{"compound": "tetragonal lanthanum iridium germanide LaIrGe3", "space_group": "I4mm", "system": "(100) face, d_slab = 8.8 Å", "method": "GGA-PBEsol", "γ_surf [J m-2]": 1.16}
{"compound": "ferroelectric LiNbO3", "system": "(11-20) face, d_slab = 10.3 Å", "method": "GGA-PBEsol", "γ_surf [J m-2]": 1.12}
{"compound": "wurtzite GaN", "space_group": "P63mc", "system": "(10-10) surface, 11.0 Å film", "method": "Tersoff (force field)", "γ_surf [J m-2]": 1.83}
{"compound": "rhombohedral BAlP2", "space_group": "R3m", "system": "(11-20) face, d_slab = 5.3 Å", "method": "MACE-MPA-0 (machine-learned potential)", "γ_surf [J m-2]": 0.48}